Simulation summary

We ran ωB97X-D3(BJ) on gaseous Ag(allyl)⁺ (doublet, cation of: (allyl)silver) and found that its vibrational zero-point energy is 1.865 eV.
When the gas-phase reaction Ga(OEt) → Ga + OEt is calculated with CCSD(T)//PBE0-D3(BJ) (remark: not checked against measurements), the bond dissociation enthalpy at 298 K is 400.5 kJ/mol.
We ran rev-vdW-DF2 on the elementary step *N(CH3)2 + *CH3OH → *HN(CH3)2 + *CH3O on the Mo(110) surface and found that its oxygen-hydrogen distance in the activated complex (bond being broken) is 0.99 Å, its N-H separation at the saddle point for the nascent bond is 2.16 Å, its magnitude of the imaginary vibrational wavenumber at the saddle point, slab kept rigid is 100 cm⁻¹, its Q_ads^TS (Bader, net) is -0.55 e and its E_ZPE(TS) − E_ZPE(IS) is 0.00 eV.
When the reaction HfI4 → HfI3* + I* on hydroxylated m-ZrO2(-111) with 4.5 bridging OH/nm² (in-plane cell area 1.33 nm²) is calculated with optB88-vdW//r2SCAN+rVV10 (remark: not checked against measurements), the energy change of reaction from isolated reactants to adsorbed products is -2.93 eV.
We ran hybrid DFT (HSE06) on a N dopant on an O site in ZrSiO4 (I4_1/amd) (charge 0, spin 1/2, about Cs symmetry, nucleus: Zr with 7 O at 2.13 to 2.33 Å and 1 N at 2.28 Å, 2.28 Å from the atom with the most spin) (remark: the isotropic part is numerically unsure by about 3 MHz; the isotropic part lacks core polarization) and found that its ⁹¹Zr principal hyperfine coupling constant of smallest magnitude is 8.42 MHz, its ⁹¹Zr principal hyperfine coupling constant of intermediate magnitude is 8.57 MHz and its zirconium-91 principal hyperfine coupling (largest in magnitude) is 9.88 MHz.
When an Al dopant on a Si site in NiSi2 (Fm-3m) is calculated with DFT (r2SCAN) (remark: not checked against measurements), the defect relaxation volume is 0.3 Å^3, the formation energy sensitivity to equibiaxial tensile strain in the (001) plane, ∂E_form/∂ε is -2 meV/% and the dE_f/dε (uniaxial stress ∥ [100], tensile ε > 0) is 0 meV/%.
When an In atom (neighbours O at 2.08, 2.09, 2.14, 2.18 and 2.19 Å; nearest metal Zn at 3.07 Å; 4.25 Å from the defect) at interstitial H (charge 0; as H on metal; nearest metals Zn at 1.7 Å, In at 2.3 Å, Zn at 2.4 Å, Zn at 2.6 Å and In at 3.2 Å) in amorphous In-Zn-O with In:Zn = 2:1 is calculated with DFT (r2SCAN) (remark: a learned potential made the glass; the structure isn't a minimum in HSE06; this method's Ga and In couplings were 30 to 70% too small in two measured radicals; the isotropic part lacks core polarization; this form is never the stable one in HSE06), the A_iso(¹¹⁵In) is -61.4 MHz, the ¹¹⁵In hyperfine coupling tensor principal component (smallest in magnitude) is -59.7 MHz, the second-strongest principal hyperfine coupling to the indium-115 nucleus is -61.6 MHz and the largest-magnitude eigenvalue of the In-115 hyperfine matrix is -62.8 MHz.
When a vacancy–P defect pair (V_Si–P_Si) in 4H-SiC (P6_3mc) (4H polytype, charge -2, spin 1/2, on the hexagonal site of Si and the quasi-cubic site of Si, about C1 symmetry, nucleus: Si with 4 C at 1.83 to 1.90 Å, 1.83 Å from the atom with the most spin) is calculated with r2SCAN on HSE06 geometries, the local spin population from Voronoi analysis is 0.003 electrons.
We ran binary-encounter-Bethe (BEB) theory on Hartree-Fock orbitals with an ωB97M-V threshold on gaseous S(NH2)2 (name: diamidosulfur) (remark: not checked against measurements) and found that its maximum total electron-impact ionization cross section is 8.62 Å² and its energy of the electron-impact ionisation cross-section maximum is 73 eV.
When one He atom in amorphous HfSiO4 (at one cell's bottleneck, in a ring of 3 Hf, 2 Si and 5 O atoms, centred 2.01 Å from the nearest atom of the undisturbed glass, closest contact He to O 2.28 Å, at the transition state) is calculated with r2SCAN+rVV10 (remark: a learned potential made the glass), the highest harmonic frequency of the guest (host atoms fixed) is 540 cm⁻¹ and the harmonic wavenumber ν̃ of the 2nd highest guest mode in a rigid glass matrix is 300 cm⁻¹.
When the dissociation of adsorbed Mo(NH)I into adsorbed Mo(NH) and I on Mo/N-terminated β-Mo2N(001) is calculated with rev-vdW-DF2 (remark: the program warned about an electronic state), the molybdenum-iodine distance in the activated complex (bond being broken) is 3.59 Å, the magnitude of the imaginary vibrational wavenumber at the saddle point, slab kept rigid is 36 cm⁻¹, the Q_ads^TS (Bader, net) is -0.73 e and the E_ZPE(TS) − E_ZPE(IS) is -0.02 eV.
We ran r2SCAN on HSE06 geometries on a H–vacancy defect pair (H_i–V_Si) in Si2N2O (Cmc2_1) (charge -2, spin 1/2, about C1 symmetry, nucleus: H with 1 O at 1.01 Å, part of the defect, 2.55 Å from the atom with the most spin) and found that its A_iso(¹H) is 0.10 MHz, its ¹H anisotropic hyperfine constant b (A∥ = a + 2b) is 3.41 MHz and its local spin population from Voronoi analysis is 0.001 electrons.
When Zn on Si's site in diamond cubic Si (Fd-3m) (neutral, 2 unpaired electrons, 1e20 defects/cm³) is calculated with r2SCAN + T-matrix and Boltzmann transport (remark: this method missed its lab check; leaves out scattering by the defect's spin or reorientation; rough, as its electronic state depends on the k-points; sensitive to a small gap between the defect's levels), the avg. phonon-defect scattering rate (ΔIFC only, f = 1 THz) is 0.29 ns⁻¹, the avg. phonon-defect scattering rate (ΔIFC only, f = 1.5 THz) is 1.6 ns⁻¹, the avg. phonon-defect scattering rate (ΔIFC only, f = 2 THz) is 6.3 ns⁻¹, the avg. phonon-defect scattering rate (ΔIFC only, f = 3 THz) is 78 ns⁻¹, the avg. phonon-defect scattering rate (ΔIFC only, f = 4 THz) is 140 ns⁻¹ and the avg. phonon-defect scattering rate (ΔIFC only, f = 6 THz) is 98 ns⁻¹.
We ran DFT (r2SCAN) on the Ti-doped (11-24)[1-100] symmetric tilt GB in hcp Ru (X_Ru substitutional at the GB, distance to GB plane 2.6 Å, one X atom per 0.65 nm²) (remark: this method missed its lab check) and found that its solute binding energy relative to a substitutional site in bulk Ru, negative if bound is 0.04 eV.
We ran DFT (r2SCAN) on an O atom (bonded to 1 In and 3 Ga; to 1 In and 2 Ga without the defect; 3.33 Å from the defect) at an O vacancy holding one H (charge -1; as H on metal; the missing O was bonded to 1 In and 2 Ga; nearest metals Ga at 1.7 Å, In at 1.8 Å, Ga at 2.3 Å, Ga at 3.2 Å and Ga at 3.3 Å) in a-InGaZnO (In:Ga:Zn = 1:4:1) (remark: such values missed their lab check; a learned potential made the glass; metals trap two of the electrons, and in HSE06 such forms are almost never as stable as charge +1) and found that its ¹⁷O C_Q is 2.80 MHz and its quadrupolar asymmetry parameter ηQ is 0.82.
When a free-standing (111) film of 5 cation layers cut from rhombohedral (R3) HfO2 (indexed on a 5.1 × 5.1 × 5.1 Å cell, 1×2 cell, with 1 × (O²⁻ added on the positive face and O²⁻ taken off on the negative face) per 88 Å² cell, faces named by its polarization as cut) is calculated with LDA on r2SCAN+rVV10 geometries (remark: not checked against measurements), the total energy of the corresponding bulk phase relative to the bulk m-phase (P21/c) is 182.9 meV per cation.